Compound; Case; Theory; Remark; Result
decomposition of surface-bound MoOCl4 to surface-bound MoCl4 and O on Mo(110) with 5.3 coadsorbed H atoms per nm²; periodic surface cell of 1.12 square nanometres; harmonic transition-state theory on rev-vdW-DF2; "this method missed its lab check on clean surfaces' barriers; an adsorbed state may be short-lived; it may split as it lands; the saddle has no imaginary mode on a rigid slab; may be too fast, as any rise to the separated fragments isn't counted"; "log10 of the forward rate constant in s⁻¹ (200 °C) 12.5; log10 of the forward rate constant in s⁻¹ (300 °C) 12.5; log10 of the forward rate constant in s⁻¹ (400 °C) 12.5"
hydroxylated (-111) face of monoclinic-phase HfO2 bearing 2.3 terminal and 2.3 bridging OH groups per square nanometer; O atom (bonded to Mo) of intact adsorbed MoOCl4, surface coverage 0.76 nm⁻²; PBEsol ΔSCF on r2SCAN+rVV10 geometries; "not checked against measurements; partly dissociated, with a bond stretched by over 18%; a bond of the surface opens; less sure, as electrons probably drifted into a level that the hole pulls down"; core-level O 1s binding-energy shift (relative to O bonded to Mo in gaseous MoOCl4) -2.43 eV
reaction Co(Cp)* + H* → Co* + CpH* on Co(0001); -; RPBE//rev-vdW-DF2; this method puts whole depositions too far uphill; reaction energy (each species adsorbed separately) 1.20 eV
dissociation of adsorbed SiCl2F2 into adsorbed SiCl2F and an adsorbed F atom on Si-terminated IrSi(011) (axes b < a < c); -; optB88-vdW//rev-vdW-DF2; "the same calculation in rev-vdW-DF2 missed its lab check; further bonds break past the saddle"; "activation barrier from the adsorbed reactant 0.87 eV; energy of the transition state relative to the gas-phase reactant 0.39 eV"
InAs:Zn (F-43m, N_Zn = 2.8×10²⁰ cm⁻³, 1.56% of In sites); ordered neutral dopants, r2SCAN+rVV10 lattice parameters of the pristine host, spin-orbit coupling neglected; r2SCAN; not checked against measurements; number of free holes per dopant 1
(101)-oriented α-cristobalite SiO2 with a single-silanol surface concentration of 4.9 × 10¹⁴ cm⁻²; "N atom (in C6H18N3Zr; bonded to 2 C and Zr; one of 3 alike) of the adsorbed product of the step O-H* + Zr(NMe2)4 → O-Zr(NMe2)3* + HNMe2, surface coverage 0.61 nm⁻²"; PBEsol ΔSCF on r2SCAN+rVV10 geometries; "its lab check passed, but had no case like this; the product may have lower forms"; core-level N 1s binding energy (from the vacuum level of the adsorbate-free surface, calibrated to one measured line) 403.31 eV
gaseous Si(iPr)3⁻; singlet, anion of: triisopropylsilicon; ωB97X-D3(BJ); -; "shortest Si-C distance (center to ligand) 1.974 Å; longest Si-C distance (center to ligand) 1.985 Å; smallest C-Si-C angle 100 degrees; largest C-Si-C angle 102 degrees"
AlN; N antisite on the Al site, charge +1, spin 1/2, about Cs symmetry, nucleus: Al with 4 N at 1.86 to 2.11 Å, 3.12 Å from the atom with the most spin; r2SCAN on HSE06 geometries; the sign means little, as η is near 1; quadrupole coupling eQVzz/h of ²⁷Al 10.4 MHz